Computed values

Task: estimate the DFT-r2SCAN result for LaPt4Bi (F-43m).
Answer: orbital-resolved DOS at EF for La 5d (eV⁻¹ per La atom) 0.25, orbital-resolved DOS at EF for La 4f (eV⁻¹ per La atom) 0.047, orbital-resolved DOS at EF for Pt 5d (eV⁻¹ per Pt atom) 0.30, orbital-resolved DOS at EF for Bi 6s (eV⁻¹ per Bi atom) 0.022 and orbital-resolved DOS at EF for Bi 6p (eV⁻¹ per Bi atom) 0.51

Q: What does DFT-r2SCAN give for La3CuAl4 (#59)?
A: The orbital-resolved DOS at EF for La 5d (eV⁻¹ per La atom) is 0.93, the orbital-resolved DOS at EF for La 4f (eV⁻¹ per La atom) is 0.078, the orbital-resolved DOS at EF for Cu 3d (eV⁻¹ per Cu atom) is 0.095 and the orbital-resolved DOS at EF for Al 3p (eV⁻¹ per Al atom) is 0.37.

Q: What does DFT-r2SCAN give for Ta7Nb2Pd (#2)?
A: The orbital-resolved DOS at EF for Ta 5d (eV⁻¹ per Ta atom) is 0.88, the orbital-resolved DOS at EF for Nb 4d (eV⁻¹ per Nb atom) is 0.82 and the orbital-resolved DOS at EF for Pd 4d (eV⁻¹ per Pd atom) is 0.30.

Q: What does DFT-r2SCAN give for Nb2Ru5AlSi2 (P4/mbm)?
A: The orbital-resolved DOS at EF for Nb 4d (eV⁻¹ per Nb atom) is 0.55, the orbital-resolved DOS at EF for Ru 4d (eV⁻¹ per Ru atom) is 0.25, the orbital-resolved DOS at EF for Al 3p (eV⁻¹ per Al atom) is 0.043 and the orbital-resolved DOS at EF for Si 3p (eV⁻¹ per Si atom) is 0.056.

Task: estimate the DFT-r2SCAN result for Ba2CaPt4In3 (#115).
Answer: orbital-resolved DOS at EF for Ba 5d (eV⁻¹ per Ba atom) 0.53, orbital-resolved DOS at EF for Ca 3d (eV⁻¹ per Ca atom) 0.32, orbital-resolved DOS at EF for Pt 5d (eV⁻¹ per Pt atom) 0.25, orbital-resolved DOS at EF for In 5s (eV⁻¹ per In atom) 0.098 and orbital-resolved DOS at EF for In 5p (eV⁻¹ per In atom) 0.60

Task: estimate the DFT-r2SCAN result for Pt6AuAl (P4/mmm).
Answer: orbital-resolved DOS at EF for Pt 5d (eV⁻¹ per Pt atom) 1.08, orbital-resolved DOS at EF for Au 5d (eV⁻¹ per Au atom) 0.33 and orbital-resolved DOS at EF for Al 3p (eV⁻¹ per Al atom) 0.13

Task: estimate the DFT-r2SCAN result for Ca2Ag (#189).
Answer: orbital-resolved DOS at EF for Ca 3d (eV⁻¹ per Ca atom) 0.62 and orbital-resolved DOS at EF for Ag 4d (eV⁻¹ per Ag atom) 0.027

Q: What does DFT-r2SCAN give for Y5Cu2Al (#140)?
A: The orbital-resolved DOS at EF for Y 4d (eV⁻¹ per Y atom) is 1.34, the orbital-resolved DOS at EF for Cu 3d (eV⁻¹ per Cu atom) is 0.10 and the orbital-resolved DOS at EF for Al 3p (eV⁻¹ per Al atom) is 0.70.

Q: What does DFT-r2SCAN give for Nb4GaC2As (#187)?
A: The orbital-resolved DOS at EF for Nb 4d (eV⁻¹ per Nb atom) is 0.52, the orbital-resolved DOS at EF for Ga 4s (eV⁻¹ per Ga atom) is 0.020, the orbital-resolved DOS at EF for Ga 4p (eV⁻¹ per Ga atom) is 0.18, the orbital-resolved DOS at EF for C 2p (eV⁻¹ per C atom) is 0.075, the orbital-resolved DOS at EF for As 4s (eV⁻¹ per As atom) is 0.028 and the orbital-resolved DOS at EF for As 4p (eV⁻¹ per As atom) is 0.11.

Task: estimate the DFT-r2SCAN result for Sc6CoP2 (#189).
Answer: orbital-resolved DOS at EF for Sc 3d (eV⁻¹ per Sc atom) 0.61, orbital-resolved DOS at EF for Co 3d (eV⁻¹ per Co atom) 0.26 and orbital-resolved DOS at EF for P 3p (eV⁻¹ per P atom) 0.049

Q: What does DFT-r2SCAN give for Y4Fe4Al (#12)?
A: The orbital-resolved DOS at EF for Y 4d (eV⁻¹ per Y atom) is 0.39, the orbital-resolved DOS at EF for Fe 3d (eV⁻¹ per Fe atom) is 0.53 and the orbital-resolved DOS at EF for Al 3p (eV⁻¹ per Al atom) is 0.30.

Task: estimate the r²SCAN+rVV10 result for BiSbAs (Cm).
Answer: orbital-resolved DOS at EF for Bi 6s (eV⁻¹ per Bi atom) 0.010, orbital-resolved DOS at EF for Bi 6p (eV⁻¹ per Bi atom) 0.047, orbital-resolved DOS at EF for Sb 5s (eV⁻¹ per Sb atom) 0.015, orbital-resolved DOS at EF for Sb 5p (eV⁻¹ per Sb atom) 0.058, orbital-resolved DOS at EF for As 4s (eV⁻¹ per As atom) 0.012 and orbital-resolved DOS at EF for As 4p (eV⁻¹ per As atom) 0.053